{"compound": "O-deficient site (V_O) with added N close to the a-Al2O3/a-In3GaZn2O8 interface", "system": "depth in a-In3GaZn2O8 = 6.7 Å, relative to interface 2", "method": "TASK", "remark": "one site in one model; a metastable level in HSE06; the glass itself may hold the carrier; includes a wider rearrangement of the stack; the same calculation in HSE06 missed its lab check", "(+3/+2) charge transition level above the a-In3GaZn2O8 VBM [eV]": 0.53, "(+2/+1) charge transition level above the a-In3GaZn2O8 VBM [eV]": 0.70, "(+1/0) charge transition level above the a-In3GaZn2O8 VBM [eV]": 1.37}
{"compound": "Mg substituting for In, with H added, near the a-HfO2/a-In3GaZn2O8 interface", "system": "depth in a-In3GaZn2O8 = 3.2 Å, relative to interface 1", "method": "HSE", "remark": "one site in one model; the glass itself may hold the carrier; this method missed its lab check", "(+2/0) charge transition level above the a-In3GaZn2O8 VBM [eV]": 0.81}